ScCuRhSi2 in I-4m2 was studied in PBEsol, where its theoretical band gap equals 0.00 eV.